{"compound": "BaCu", "space_group": "R-3m", "system": "neutral Cu vacancy, 28-atom cell", "method": "DFT-HSE06", "remark": "doubtful: the average over energy may be far from the value at the Fermi level itself, and can even change the other way", "DOS near E_F (about ±0.4 eV) [states/eV per atom]": 0.653}
{"compound": "barium calcium iron nitride BaCaFeN2", "space_group": "C2/m, No. 12", "method": "DFT-r2SCAN", "remark": "not the ground state", "minimum atomic pair distance r_min [angstrom]": 1.833}